clean (0001) surface of cobalt, C atom (bonded to 3 H and Si; one of 3 alike) of intact adsorbed SiMe3Cl, coverage 1.19 per nm²
functional: r2SCAN on r2SCAN+rVV10 geometries
remark: at best metastable, as a reacted form is lower
ground-state partial charge on C from Bader analysis: -0.79 e
spread of the C 1s initial-state shifts across like atoms (highest minus lowest): 0.15 eV

gas-phase reaction MoOCl4 + SiF(OH)(OSiH3)2 → Mo(OSiF(OSiH3)2)(OH)Cl4, second reactant: a molecular model of a silanol beside a fluoride; surface modeled: silica
functional: r2SCAN-D4//ωB97X-D3(BJ)
remark: not checked against measurements
molar reaction enthalpy Δ$_{r}$H at T = 298 K: 24.7 kJ/mol

gaseous Ge(dmamp), name: (1-dimethylamino-2-methyl-2-propoxo)germanium
functional: binary-encounter-Bethe (BEB) theory on Hartree-Fock orbitals with an ωB97M-V threshold
remark: not checked against measurements
maximum total ionisation cross section by electron impact: 22.7 Å²
position of the maximum in the electron ionisation cross-section: 73 eV

Co_4 on unpassivated Si(100) p(2×2) (buckled-dimer reconstruction), lowest form found, unreacted with the surface
functional: HSE06+D3(BJ)//r2SCAN+rVV10
remark: the same calculation in r2SCAN+rVV10 missed its lab check; an atom lies within the surface; rests on an intact structure that is metastable against reacting with the surface; the program warned about an electronic state; its magnetic state differs between methods; the flat form isn't level
per-atom dissociation energy of the supported cluster into isolated adatoms: 1.00 eV
binding energy per atom relative to free atoms (positive = bound): 3.07 eV
binding energy relative to separate adsorbed clusters of 2 and 2 atoms (positive if bound): 1.14 eV

amorphous SiO2 with 4.1 OH per nm², reaction O-H* + HfCl4 → O-HfCl3* + HCl at a full inhibitor layer of 2,2,6,6-tetramethyl-3,5-heptanedione (enol) (bound by Hthd + OH* → C11H19O2* + H2O; 1.4 per nm²), 1.45 nm² cell, gas at 10 Pa
functional: transition-state theory on r2SCAN+rVV10
remark: not checked against measurements; a higher saddle may lie on the way; an unconfirmed saddle; one patch of a glass that a learned potential made; the reference layer relaxed to a lower form; the slab has a lower form; with estimated vibrations
log10 of the site-normalised net rate (s⁻¹) at 150 °C, parallel reactions not considered: 3.2
log10 of the site-normalised net rate (s⁻¹) at 250 °C, parallel reactions not considered: 2.4
log10 of the site-normalised net rate (s⁻¹) at 350 °C, parallel reactions not considered: 1.9

a-InGaZnO$_{4}$ at a low density of 5.53 g/cm³, O atom (bonded to 1 Ga and 2 Zn at 1.91 to 1.97 Å), defect-free, quenched sample 2
functional: r²SCAN
remark: such values missed their lab check; a learned potential made the glass
¹⁷O quadrupole coupling C_Q (eQV_zz/h): -3.36 MHz
η (EFG): 0.79

In-Ga-Zn oxide (amorphous, 5:1:3 metal atomic ratio), O atom (bonded to 3 In and 1 Zn; 3.67 Å from the defect) at interstitial H (charge -1; as a hydroxyl; nearest metals Zn at 2.4 Å, In at 2.6 Å, Zn at 2.6 Å, In at 2.7 Å and Zn at 2.9 Å)
functional: r²SCAN
remark: not checked against measurements; a learned potential made the glass; it may ionize in a larger cell; metals trap two of the electrons, and in HSE06 such forms are almost never as stable as charge +1; includes a lasting rearrangement of the glass; without the cell's charged background, about 0.2 eV higher per unit of positive charge; with the core hole its sign may differ
O 1s XPS binding energy shift (initial-state approximation) referenced to the mean of all O sites in the defect-free film: -0.49 eV
initial-state chemical shift of the O 1s XPS binding energy from the same atom's defect-free value: -0.12 eV

m-hafnium oxide, interstitial Au ($\mathrm{Au_{i}}$), in its lowest form at each charge
functional: r²SCAN
remark: not checked against measurements
P$_{min}$ (q = +1, E$_{F}$ at VBM), lowest principal value of the elastic dipole tensor P$_{ij}$ (P > 0 for expansion): 10.9 eV
middle eigenvalue of the elastic dipole tensor, charge state +1, E$_{F}$ at the valence band maximum (positive for lattice expansion): 14.2 eV
largest principal elastic dipole component, q = +1, Fermi level referenced to and set at the VBM (positive sign for lattice dilation): 22.8 eV

In-Ga-Zn oxide (amorphous, 1:3:2 metal atomic ratio), O atom (bonded to 1 In, 1 Ga and 1 Zn; 3.24 Å from the defect) at an O vacancy holding one H (charge +1; as H on metal; the missing O was bonded to 1 In and 2 Ga; nearest metals Ga at 1.8 Å, In at 2.1 Å, Ga at 2.8 Å, Ga at 3.2 Å and Ga at 3.2 Å)
functional: r²SCAN
remark: not checked against measurements; a learned potential made the glass; without the cell's charged background, about 0.2 eV higher per unit of positive charge; with the core hole its sign may differ
O 1s XPS binding energy shift (initial-state approximation) referenced to the mean of all O sites in the defect-free film: 0.01 eV
initial-state chemical shift of the O 1s XPS binding energy from the same atom's defect-free value: 0.00 eV

surface decomposition of SiF$_{2}$I* to SiF$_{2}$* + I* on the Si termination of NiSi$_{2}$(111)
functional: rev-vdW-DF2
r(Si···I) of the scissile bond in the transition structure: 2.68 angstrom
imaginary frequency of the transition state (magnitude, rigid slab): 31 cm⁻¹
net QTAIM charge on the adsorbate in the transition state: -0.12 e
ZPE difference between transition state and initial state: -0.02 eV

reaction Rh(EtCp)(cod)* + O* → Rh(cyclo[C(CHCH3)CHCHCHCH])(cod)* + OH* on Rh(111), cod: 1,5-cyclooctadiene
functional: optB88-vdW//rev-vdW-DF2
remark: the same calculation in rev-vdW-DF2 missed its lab check; the barrier may be too low, as DFT didn't follow the whole path
reaction barrier referenced to the separately adsorbed reactants: 1.04 eV

reaction HMe-amd* → Me-amd* + H* on Cu(111), HMe-amd: N,N'-dimethylacetamidine, Me-amd: N,N'-dimethylacetamidinate
functional: harmonic transition-state theory on optB88-vdW//rev-vdW-DF2
remark: the same calculation in rev-vdW-DF2 missed its lab check on barriers
decadic logarithm of the forward rate coefficient in s⁻¹ at 200 °C: 5.0
decadic logarithm of the forward rate coefficient in s⁻¹ at 300 °C: 6.3
decadic logarithm of the forward rate coefficient in s⁻¹ at 400 °C: 7.3
log10 of the reverse rate constant in s⁻¹ at 300 °C, per site at unit coverages: 6.1
log10 of the reaction probability per incident gas molecule at 300 °C: -2.0

the reaction CH2NH2* → CH2* + NH2* on Hf/N-terminated HfN(100)
functional: RPBE//rev-vdW-DF2
remark: the program warned about an electronic state
activation energy from the adsorbed reactant: 1.00 eV

clean (110) surface of tungsten, surface W atom (bonded to 10 W, and to O and N of the adsorbate; 0.1 Å above the adsorbate-free surface's top heavy atom) beside reacted N2O (split into N2 (on W) and O (on W)), coverage 0.88 per nm²
functional: r2SCAN+rVV10
remark: other products may be lower
shortest W-W bond distance: 2.71 angstrom
longest W–W bond: 3.21 angstrom
W–O bond length to the adsorbate: 2.07 angstrom
W–N bond length to the adsorbate: 2.09 angstrom

shorted FeCAP made of (001)-oriented Pca21 HfO$_{2}$ and (111)-oriented, nitrogen-terminated VN electrodes, 8 cation planes thick, rock-salt VN strained to fit the film, abrupt single-domain model, polarization counted from cubic fluorite, at the interface that the polarization points toward
functional: r2SCAN+rVV10
remark: not checked against measurements; an electrode reconstructed; the film reconstructed here
area-normalised count of contacts from film hafnium to electrode vanadium: 22.9 per nm²
min. contact length (film Hf to electrode V): 2.93 angstrom
average length of interfacial contacts between Hf atoms of the film and V atoms of the electrode: 3.43 angstrom

In-Ga-Zn oxide (amorphous, 5:1:6 metal atomic ratio), O atom (bonded to 3 In and 1 Ga; 3.87 Å from the defect) at an O vacancy holding one H (charge -1; as H on metal; the missing O was bonded to 2 In and 2 Zn; nearest metals Zn at 1.8 Å, In at 2.0 Å, Zn at 2.3 Å, In at 2.7 Å and In at 3.7 Å)
functional: r²SCAN
remark: such values missed their lab check; a learned potential made the glass; it may ionize in a larger cell; metals trap two of the electrons, and in HSE06 such forms are almost never as stable as charge +1
¹⁷O quadrupole coupling C_Q (eQV_zz/h): -1.76 MHz
η (EFG): 0.58

gas-phase ion-pair formation e⁻ + Ru(EtCp)Et(CO)2 → Ru(EtCp)(CO)2⁻ + C2H5⁺ + e⁻
functional: r2SCAN-D4//ωB97X-D3(BJ)
remark: not checked against measurements
0 K thermochemical limit for the reaction: 8.49 eV

the gas-phase dissociative ionization e⁻ + InCl3(thf) → InCl2(thf)⁺ + Cl + 2 e⁻, thf: tetrahydrofuran
functional: PBE0-D3(BJ)//ωB97X-D3(BJ)
remark: not checked against measurements
0 K thermochemical limit for the reaction: 10.66 eV

bare ruthenium(0001), reaction Al(iBu)3 → C12H26Al* + H* (by C-H scission; Al(iBu)3 = triisobutylaluminium), 1.57 nm² cell
functional: RPBE//r2SCAN+rVV10
remark: r2SCAN+rVV10 missed its lab check on barriers; a lower path may exist
ΔE‡ (from the adsorbed state): 0.59 eV
ΔE‡ relative to the separated reactants: 0.86 eV

SiH$_{2}$I$_{2}$ adsorbed on the clean p(2×2) Si$_{0.5}$Ge$_{0.5}$(100) surface with buckled dimers, coverage 0.82 per nm², reacted: split into SiH2I (on Ge and Si) and I (on Si), 1 I-Si bond opened
functional: HSE06-D3//r2SCAN+rVV10
remark: the same calculation in r2SCAN+rVV10 missed its lab check; one random arrangement of the alloy; other products may be lower
reactive adsorption energy relative to the gas-phase molecule (negative = exothermic): -3.06 eV

O vacancy in TiN(001)/a-Al$_{2}$O$_{3}$/TiN(001), 3.5 Å from the electrode's outer plane at interface 2, in the amorphous Al2O3, at a site bonded to 3 Al, 8.6×10¹³ per cm²
functional: HSE
remark: one site in one model; another form of the defect shifts it differently; only its sign was checked against measurements
electron barrier shift (positive for an increase in effective work function): -0.08 eV

bare C54-phase TiSi$_{2}$(001), tetrakis(dimethylamido)hafnium adsorbed on a full inhibitor layer of butanethiol (bound by BuSH → C4H9S* + H*; 5.1 per nm²), 1.57 nm² cell
functional: optB88-vdW//r2SCAN+rVV10
remark: not checked against measurements; the slab has a lower form
adsorption energy for molecular (undissociated) adsorption, negative if favourable: -0.78 eV

diffusion of the Al vacancy along the coincidence interface of Al3Sc(111) with Ru(0001), matched at 3:13 surface cells, rotated by 16.1°, Ru strained by 2.7% and 2.7%
functional: r²SCAN
remark: this method missed its lab check; an idealized interface
segregation energy relative to the same defect in bulk Al$_{3}$Sc (negative = favourable): -0.03 eV

hydroxylated m-ZrO$_{2}$($\bar{1}$11) at a bridging OH coverage of 4.5 nm⁻², surface Zr atom (bonded to 7 O, and to N of the adsorbate; 1.1 Å below the adsorbate-free surface's top heavy atom) beside the adsorbed product of the step O-H* + O-Hf(C5H5)(NMe2)2* → (O)2Hf(C5H5)(NMe2)* + HNMe2 (earlier: HfCp(NMe2)3 binds at O-H and loses NMe2 as HNMe2), coverage 0.75 per nm²
functional: r2SCAN+rVV10
remark: the product may have lower forms
smallest bond length d(Zr–O): 2.12 angstrom
Zr-O bond length (max): 2.42 angstrom
Zr–N bond length to the adsorbate: 2.65 angstrom

rhombohedral alumina in R$\bar{3}$c, corundum-type structure, in tension along [10-1-1], other stresses relaxed
functional: r²SCAN
minimum acoustic wave modulus ρv_min² (8.8% strain in tension): 30.3 GPa

an isolated pair of neutral Na and In atoms, lowest electronic state found, spin-unrestricted
functional: scalar-relativistic r2SCAN
net unpaired electron count at an internuclear distance of 1.8 Å: 2
net unpaired electron count at an internuclear distance of 2 Å: 2
net unpaired electron count at an internuclear distance of 2.2 Å: 2
net unpaired electron count at an internuclear distance of 2.4 Å: 2
net unpaired electron count at an internuclear distance of 2.6 Å: 2

sinoite (disilicon dinitride oxide), Ti replacing Si ($\mathrm{Ti_{Si}}$), charge -2, spin 1, about C1 symmetry, nucleus: Si with 1 O at 1.64 Å and 3 N at 1.64 to 1.75 Å, 3.01 Å from the atom with the most spin
functional: DD-PBE0 on HSE06 geometries
remark: this charge is never the stable one; the ground state is unsure; the isotropic part lacks core polarization
isotropic hyperfine constant a(²⁹Si): -14.1 MHz
axial component b of the ²⁹Si hyperfine tensor (A∥ = a + 2b): -0.56 MHz

electron-impact fragmentation of free [CuF]2 into the CuF⁺ cation and the CuF⁻ anion
functional: PBE0-D3(BJ)//ωB97X-D3(BJ)
remark: not checked against measurements; the double hybrid and the other functionals disagree
0 K thermochemical limit for the reaction: 10.79 eV

aqueous equilibrium [Mn(H2O)6]²⁺ + C2H4O7P2⁴⁻ ⇌ [Mn(C2H4O7P2)(H2O)4]²⁻ + 2 H2O, ligand, in any protonation state: 1-hydroxyethane-1,1-diphosphonate
functional: r2SCAN-D4/SMD//B3LYP-D4 with no outer waters
remark: the same calculation in ωB97M-V/SMD missed its lab check; the method's mean absolute error on like measurements is 8.8 log units
log10 of the complex formation constant at 25 °C: 29.2

scission of surface-bound MoO(CH$_{3}$)F$_{3}$ into surface-bound MoOF$_{3}$ and CH$_{3}$ on Mo(110)
functional: r2SCAN+rVV10//rev-vdW-DF2
remark: the same calculation in rev-vdW-DF2 missed its lab check
activation energy from the adsorbed reactant: 0.28 eV

splitting of Al(C$_{2}$H$_{5}$)I$_{2}$* into AlI$_{2}$* + C$_{2}$H$_{5}$* on the mixed aluminum/scandium-terminated Al$_{3}$Sc(111) surface
functional: r2SCAN+rVV10//rev-vdW-DF2
remark: the same calculation in rev-vdW-DF2 missed its lab check
activation energy from the adsorbed reactant: 1.12 eV
transition-state energy relative to the gas-phase reactant: -1.29 eV

gas-phase dissociative ionization e⁻ + RuCpMe → RuMe + Cp⁺ + 2 e⁻
functional: B2GP-PLYP-D3(BJ)//ωB97X-D3(BJ)
remark: not checked against measurements
0 K thermochemical limit for the reaction: 12.36 eV